| crystal | space group | method | onset of direct absorption at 1 per μm [eV] | theoretical onset above band gap [eV] | onset of direct absorption at 10 per μm [eV] | direct absorption at 589 nm [per μm] | efficiency of an ideal solar cell 0.5 μm thick by direct absorption [%] |
|---|---|---|---|---|---|---|---|
| NpO2(IO3)2 | P21/c | r²SCAN+rVV10 shifted to the HSE06 gap | 4.02 | 0.61 | 4.53 | 0.00 | 0.1 |
| CsCdAsO₄ | No. 11 | r²SCAN shifted to the HSE06 gap | 4.82 | 0.43 | 5.52 | 0.00 | 0.0 |
| Mg₁₄CrVO₁₆ | No. 123 | r²SCAN+U shifted to the HSE06 gap | 4.75 | 1.90 | 6.13 | 0.00 | 0.2 |
| BiSbCl₆ | No. 1 | r²SCAN+rVV10 shifted to the HSE06 gap | 3.61 | 0.17 | 4.03 | 0.00 | 0.8 |
| Fr3Ca2H7 | I4/mmm | r²SCAN shifted to the HSE06 gap | 3.75 | 0.00 | 4.43 | 0.00 | 0.4 |
| LiZnPO₄ (lithium zinc phosphate) | No. 33 | r²SCAN shifted to the HSE06 gap | 7.23 | 0.97 | 7.70 | 0.00 | 0.0 |
| orthorhombic perovskite sodium magnesium hydride | - | r²SCAN shifted to the HSE06 gap | 5.14 | 0.61 | 5.57 | 0.00 | 0.0 |
| Na₃Tl₃MnBr₈ | No. 166 | r²SCAN+U+rVV10 shifted to the HSE06 gap | 4.40 | 0.88 | 4.61 | 0.00 | 0.0 |